As1 Co2 S2 Sb1 (space group P21, no. 4), +3% strain applied along the [001] axis; HSE06 hybrid DFT; calculated minimum direct energy gap 1.767 eV; E(ε) − E(0) 11.89 meV/atom; longitudinal stress in uniaxial tension (+) or compression (−) 8.012 GPa
Pt1 W2 (space group I4/mcm, no. 140); DFT (PBEsol); cell volume per atom 16.1 Å3/atom
Ag2 Al1 B1 S4 (space group I-4, no. 82); DFT (PBEsol); elastic modulus C13 75.41 GPa; elastic modulus C33 106.8 GPa; elastic modulus C44 23.16 GPa; Hill-averaged Poisson ratio 0.375; speed of sound (longitudinal, polycrystalline) 5.236 km/s; aggregate shear-wave velocity VS 2.339 km/s
Ge3PbC4 (space group Pm); optB88-vdW; cell volume per atom 15.8 Å3/atom
Hg1 Se2 Te2 Zn3 (space group P3m1, no. 156), uniaxial [11-20] strain of +3%, laterally clamped; DFT (PBEsol); softest optical mode frequency at q = 0 (negative if unstable) 22.66 cm-1
Ge3S5Se (space group Cm); r2SCAN meta-GGA (remark: doubtful: it includes the strain energy of another functional's geometry); formation energy per atom -0.25 eV/atom
cubic antiperovskite Sr3SnO; r2SCAN meta-GGA; cell volume per atom 27.3 Å3/atom
Br6 I1 Na1 (space group R-3, no. 148); HSE06 hybrid DFT (remark: without LO-TO splitting); highest-frequency Γ mode without LO–TO splitting 211 cm-1
Al1 Ga2 P2 Sb1 (space group I-4m2, no. 119); r2SCAN meta-GGA; hole conductivity effective mass (directional harmonic mean) 0.202 m₀
Al3 Fe2 Mn1 (space group P4/mmm, no. 123), under an applied pressure of 12 GPa; HLE17; magnetic moment 0.94 μB/atom
B1 Co3 Hf1 (space group Pm-3m, no. 221); MS2; calculated energy band gap 0.00 eV
O4 Sb1 Sc1 (space group Cmmm, no. 65), biaxially strained by -1% in the (010) plane; r2SCAN meta-GGA; E(ε) − E(0) 4.856 meV/atom; average in-plane normal stress (+ tensile, − compressive) -6.255 GPa